Computed values

| Compound | Symmetry | System | Method | Result |
|---|---|---|---|---|
| cubic intermetallic Al3Sc | Pm-3m, cubic | S at a vacancy trap on the Sc sublattice, S adjacent to 4 Al and 1 Sc | r2SCAN | d_min(S-Al) 2.35 Å; d_min(S-Sc) 2.83 Å; off-centre distance of sulfur from the closest ideal scandium site (vacated) 1.24 Å |
| tetragonal intermetallic CuAl2 | I4/mcm, tetragonal | S at a vacancy trap on the Cu sublattice, S adjacent to 5 Al and 1 Cu, one Al_Cu antisite formed by Al vacating its own site | r2SCAN | d_min(S-Al) 2.34 Å; d_min(S-Cu) 2.50 Å; off-centre distance of sulfur from the closest ideal aluminum site (vacated) 1.16 Å |